DFT results

| Compound | Space group | System | Method | Remark | Result |
|---|---|---|---|---|---|
| ZrPt₂S₂Te₄ | P3m1 | (0001) biaxial strain, ε_∥ = +2.25%, ε_⊥ = 0 | rVV10 | - | mean density of states in a window of roughly ±0.2 eV centred on E_F 0.502 states/eV per atom; E_strained − E_unstrained 11.28 meV atom⁻¹; mean in-plane stress σ_∥ (positive = tensile) 3.007 GPa |
| silver aluminum oxide (AgAlO₂) | I4̄2d | - | DFT-PBEsol | - | computed minimum vertical band gap 0.793 eV |
| Cu₂CdVS₂Se₂ | Fmm2 | - | DFT (LDA) | doubtful: it includes the strain energy of another functional's geometry | ΔH_f -0.45 eV atom⁻¹ |
| Sn2Bi2S5 | Cm | - | r²SCAN+SOC | - | V/N 26.9 Å³/atom |